Calculated properties

Calculations on the reaction Zr-O + H2 → Zr-H + H-O of one molecule with one Zr-O bond in glassy Zr₂Al₂O₇ (one bond selected for low product energy, r = 2 Å, CN(attacked Zr) = 6 O, CN(leaving O) = 3 Zr, angles to the bond at the leaving atom 103° and 126°) with r2SCAN+rVV10 (remark: barely checked against measurements; a learned potential made the glass; other bonds change too; probably about 0.2 eV too low, to judge by coupled cluster on molecules; the search is unsure in glasses with a metal; the attacked bond doesn't fully break) yield a transition-state energy (relative to the free gas and the empty glass) of 1.21 eV.
Calculations on the etch step Cl(g) → Cl (on its neighbour Si), with none of the surface's bonds parted (the first reaction of Cl• near the Ge-Si back bond of (*Si)2(*SiCl)GeCl) on Si₀.₅Ge₀.₅(100) (2×1) reconstruction with one Cl on each atom of the dimers (near the site: one Si atom starts bonded to Si at 2.35, Ge at 2.38, Ge at 2.40, Ge at 2.40 Å, 1.22 nm² cell) with rev-vdW-DF2//r2SCAN+rVV10 (remark: r2SCAN+rVV10 missed its lab check on barriers; another bond may react more easily; its electronic state is in doubt; one random arrangement of the alloy; semilocal DFT tends to lower or remove radicals' barriers; the etchant has already bound at the start; the saddle may be that of another motion; without the halogen atom's spin-orbit coupling) yield a transition-state energy (relative to the separated reactants) of -1.75 eV.
Calculations on the reaction Nb-O + NH3 → Nb-NH2 + H-O of one molecule with one Nb-O bond in glassy Nb₂O₅ (mean value for 3 representative bonds) with r2SCAN on r2SCAN+rVV10 geometries (remark: barely checked against measurements; a learned potential made the glass; probably about 0.2 eV too low, to judge by coupled cluster on molecules; the search is unsure in glasses with a metal; at some sites the attacked bond doesn't fully break) yield a transition-state energy (relative to the free gas and the empty glass) of 1.81 eV.
With HSE06-D3(BJ)//r2SCAN+rVV10, we obtain for the reaction O-H* + Si2Cl6 → O-Si(SiCl3)Cl2* + HCl (first ligand exchange; SiCl3 = trichlorosilyl) on amorphous InGaZnO₄ with a surface OH concentration of 6.9 per nm² (1.16 nm² slab cell) (remark: r2SCAN+rVV10 missed its lab check on barriers; a barrierless path may exist; a higher saddle may lie on the way; a lower path may exist; one patch of a glass that a learned potential made) a transition-state energy (relative to the separated reactants) of -0.69 eV and a reverse barrier (from the adsorbed products) of 0.77 eV.
With PBE0-D3(BJ) on r2SCAN+rVV10 geometries, we obtain for the reaction Hf-O + NH3 → Hf-NH2 + H-O of one molecule with one Hf-O bond in amorphous Hf2Si2O5N2 (at one 2.03 Å bond picked as typical, with the attacked Hf bonded to 5 O and 1 N, and the leaving O to 1 Si and 2 Hf at angles of 84° and 131° to the bond) (remark: barely checked against measurements; a learned potential made the glass; other bonds change too; probably about 0.2 eV too low, to judge by coupled cluster on molecules; the search is unsure in glasses with a metal; the attacked bond doesn't fully break) a transition-state energy (relative to the free gas and the empty glass) of 1.80 eV.
With RPBE//r2SCAN+rVV10, we obtain for the etch step Cl(g) → Cl (on its neighbour Si), with none of the surface's bonds parted (the first reaction of Cl• near the Si-Si back bond of (*O)(*Si)(*SiCl)SiCl; O inserted in one of its back bonds) on mono-Cl-terminated Si(100)-(2×1) (one Cl bonded to each dimer atom) (lateral cell area of 1.18 nm²) (remark: r2SCAN+rVV10 missed its lab check on barriers; another bond may react more easily; its electronic state is in doubt; semilocal DFT tends to lower or remove radicals' barriers; the etchant has already bound at the start; the path was followed in a higher electronic state; the saddle may be that of another motion; without the halogen atom's spin-orbit coupling) a transition-state energy (relative to the separated reactants) of -0.80 eV.
Calculations on the reaction Si-CH3 + CH3OH → Si-OCH3 + CH4 of one molecule with one Si-CH3 bond in OSG network (SiCOH) of composition Si₂₂C₂₂O₃₃H₆₆ with as many CH3 groups as silicon atoms (at a typical Si–C linkage of 1.84 Å, target Si bonded to 3 O and 1 C, leaving C to 3 H and 1 Si, with Si–C–X angles of 110°, 111° and 113°) with r2SCAN+rVV10 (remark: barely checked against measurements; the glass is a bond-switching model; probably about 0.2 eV too low, to judge by coupled cluster on molecules) yield a transition-state energy (relative to the free gas and the empty glass) of 1.88 eV and an activation barrier (from the molecule's lowest state beside the bond) of 2.13 eV.
With r2SCAN on r2SCAN+rVV10 geometries, we obtain for the reaction Si-O + H2S → Si-SH + H-O of one molecule with one Si-O bond in amorphous Si₂₈B₆P₄O₇₅ (BPSG, 3 B : 2 P : 14 Si) (for cleavage of one 1.62 Å bond selected for a low transition-state energy, where the attacked Si has 4 O neighbors and the departing O has 2 Si neighbors, with an Si–O–Si angle of 144°) (remark: barely checked against measurements; the glass is a bond-switching model; probably about 0.2 eV too low, to judge by coupled cluster on molecules) a transition-state energy (relative to the free gas and the empty glass) of 1.47 eV and an activation barrier (from the molecule's lowest state beside the bond) of 1.46 eV.
With r2SCAN+rVV10, we obtain for the reaction Ti-O + H2 → Ti-H + H-O of one molecule with one Ti-O bond in glassy SrTiO₃ (single site picked for low TS energy, d(Ti–O) = 1.79 Å, attacked Ti coordination 5 O, leaving O coordination 1 Ti + 3 Sr, angles to the bond at that O = 108°, 119°, 131°) (remark: barely checked against measurements; a learned potential made the glass; other bonds change too; probably about 0.2 eV too low, to judge by coupled cluster on molecules; the search is unsure in glasses with a metal; reducing the cations instead may be far more favourable; the attacked bond doesn't fully break) a transition-state energy (relative to the free gas and the empty glass) of 0.76 eV.
With rev-vdW-DF2 on r2SCAN+rVV10 geometries, we obtain for the reaction Si-OH + CH3OH → Si-OCH3 + H2O of one molecule with one Si-OH bond in a-SiO₂ (1 OH per 6 Si, Si₃₆O₇₅H₆ supercell) (mean value for 3 representative bonds) (remark: barely checked against measurements; the glass is a bond-switching model; probably about 0.2 eV too low, to judge by coupled cluster on molecules; at some sites a higher saddle may lie on the way) a transition-state energy (relative to the free gas and the empty glass) of 1.05 eV.
With r2SCAN on r2SCAN+rVV10 geometries, we obtain for the reaction Si-O + HCl → Si-Cl + H-O of one molecule with one Si-O bond in amorphous SiO2 of ordinary density, built by bond switching (mean over 3 typical bonds) (remark: barely checked against measurements; the glass is a bond-switching model; probably about 0.2 eV too low, to judge by coupled cluster on molecules; at some sites the attacked bond doesn't fully break) a transition-state energy (relative to the free gas and the empty glass) of 2.08 eV and an activation barrier (from the molecule's lowest state beside the bond) of 1.84 eV.
With r2SCAN+rVV10, we obtain for the reaction B-O + H2 → B-H + H-O of one molecule with one B-O bond in B-doped silica glass with B/Si = 4/15 (simulated as Si₃₀B₈O₇₂) (attack on B in one BO3 unit, breaking a representative 1.37 Å bond to the O that bridges 1 B and 1 Si at 118°) (remark: barely checked against measurements; the glass is a bond-switching model; probably about 0.2 eV too low, to judge by coupled cluster on molecules; the attacked bond doesn't fully break) a transition-state energy (relative to the free gas and the empty glass) of 2.07 eV and an activation barrier (from the molecule's lowest state beside the bond) of 1.54 eV.
Calculations on the reaction Si-O + HBr → Si-Br + H-O of one molecule with one Si-O bond in amorphous carbon-doped silicon oxide (SiCOH) with a methyl/Si molar ratio of one third (represented by Si₃₀C₁₀O₅₅H₃₀) (at a typical Si–O–Si linkage of 138°, breaking bond 1.61 Å, target Si bonded to 4 O, leaving O to 2 Si) with r2SCAN on r2SCAN+rVV10 geometries (remark: barely checked against measurements; the glass is a bond-switching model; probably about 0.2 eV too low, to judge by coupled cluster on molecules) yield a transition-state energy (relative to the free gas and the empty glass) of 1.91 eV and an activation barrier (from the molecule's lowest state beside the bond) of 2.13 eV.
Calculations on the reaction Si-C + H2S → Si-SH + H-C of one molecule with one Si-C bond in amorphous SiOCN with 11% H (modelled as Si40O40N18C10H14) (lowest found in a search over such bonds) with rev-vdW-DF2 on r2SCAN+rVV10 geometries (remark: barely checked against measurements; the glass is a bond-switching model; probably about 0.2 eV too low, to judge by coupled cluster on molecules; includes a lasting rearrangement of the glass) yield a transition-state energy (relative to the free gas and the empty glass) of 1.32 eV.
With r2SCAN+rVV10, we obtain for the reaction Zr-O + H2S → Zr-SH + H-O of one molecule with one Zr-O bond in glassy ZrO₂ (bond selected as typical, Zr–O distance 2.04 Å, first shell of 6 O for the attacked Zr and 3 Zr for the leaving O, Zr–O–Zr angles involving the bond 106°, 142°) (remark: barely checked against measurements; a learned potential made the glass; other bonds change too; probably about 0.2 eV too low, to judge by coupled cluster on molecules; the search is unsure in glasses with a metal; the attacked bond doesn't fully break) a transition-state energy (relative to the free gas and the empty glass) of 2.85 eV and an activation barrier (from the molecule's lowest state beside the bond) of 0.69 eV.
Calculations on the reaction Ge-Se + NH3 → Ge-NH2 + H-Se of one molecule with one Ge-Se bond in glassy GeSe₂ (at one 2.4 Å bond picked for a low product, with the attacked Ge bonded to 4 Se, and the leaving Se to 1 Se and 1 Ge at an angle of 108° to the bond) with r2SCAN on r2SCAN+rVV10 geometries (remark: barely checked against measurements; a learned potential made the glass; probably about 0.2 eV too low, to judge by coupled cluster on molecules; the highest of 2 saddles; a higher saddle may lie on the way) yield a transition-state energy (relative to the free gas and the empty glass) of 0.76 eV and an activation barrier (from the molecule's lowest state beside the bond) of 0.26 eV.
With PBE0-D3(BJ) on r2SCAN+rVV10 geometries, we obtain for the reaction Ge-O + CH3OH → Ge-OCH3 + H-O of one molecule with one Ge-O bond in glassy GeO₂ (one bond chosen for product stability, 1.77 Å long, coordination 4 O at the attacked Ge and 2 Ge at the leaving O, angle at that O 111°) (remark: barely checked against measurements; a learned potential made the glass; other bonds change too; probably about 0.2 eV too low, to judge by coupled cluster on molecules; the attacked bond doesn't fully break) a transition-state energy (relative to the free gas and the empty glass) of 0.18 eV and an activation barrier (from the molecule's lowest state beside the bond) of 0.99 eV.
With r2SCAN on r2SCAN+rVV10 geometries, we obtain for the reaction Ta-O + CH3OH → Ta-OCH3 + H-O of one molecule with one Ta-O bond in glassy Ta₂O₅ (mean value for 3 representative bonds) (remark: barely checked against measurements; a learned potential made the glass; probably about 0.2 eV too low, to judge by coupled cluster on molecules; the search is unsure in glasses with a metal; at some sites the attacked bond doesn't fully break; a higher saddle may lie on the way; the search may have missed a lower form; at some sites it includes a lasting rearrangement of the glass) a transition-state energy (relative to the free gas and the empty glass) of 2.50 eV.
Calculations on the etch step (*N)2(*NH)SiCl + HCl(g) → (*N)(*NH)SiCl2 + *NH (HCl breaking the Si-N back bond (to *N)) on β-Si3N4(0001) with 6.0 NH2 and 6.0 NH per nm² (1.50 nm² cell) with rev-vdW-DF2//r2SCAN+rVV10 (remark: r2SCAN+rVV10 missed its lab check on barriers; a higher saddle may lie on the way; the saddle covers only part of the step) yield a transition-state energy (relative to the separated reactants) of 1.89 eV and a reverse barrier (from an intermediate) of 0.12 eV.
Calculations on the reaction Al-O + HBr → Al-Br + H-O of one molecule with one Al-O bond in glassy Al₂SiO₅ (breaking one 1.92 Å bond picked so that both TS and product lie low in energy, where the target Al has 5 bonds to O and the outgoing O has 3 to Al, the breaking one meeting the others at 124° and 127°) with rev-vdW-DF2 on r2SCAN+rVV10 geometries (remark: barely checked against measurements; a learned potential made the glass; probably about 0.2 eV too low, to judge by coupled cluster on molecules; the search is unsure in glasses with a metal) yield a transition-state energy (relative to the free gas and the empty glass) of -0.11 eV and an activation barrier (from the molecule's lowest state beside the bond) of 0.42 eV.
Calculations on the reaction Si-O + H2S → Si-SH + H-O of one molecule with one Si-O bond in amorphous Si2N2O (at one 1.63 Å bond picked for a low transition state, with the attacked Si bonded to 3 O and 1 N, and the leaving O to 2 Si at an angle of 122° to the bond) with r2SCAN on r2SCAN+rVV10 geometries (remark: barely checked against measurements; a learned potential made the glass; probably about 0.2 eV too low, to judge by coupled cluster on molecules; the attacked bond doesn't fully break) yield a transition-state energy (relative to the free gas and the empty glass) of 1.62 eV and an activation barrier (from the molecule's lowest state beside the bond) of 1.14 eV.
Calculations on the reaction W-O + HF → W-F + H-O of one molecule with one W-O bond in amorphous WO3 (mean over 3 typical bonds) with rev-vdW-DF2 on r2SCAN+rVV10 geometries (remark: barely checked against measurements; a learned potential made the glass; its cells are open ones, with large voids; probably about 0.2 eV too low, to judge by coupled cluster on molecules; the search is unsure in glasses with a metal; at some sites the attacked bond doesn't fully break) yield a transition-state energy (relative to the free gas and the empty glass) of 0.60 eV.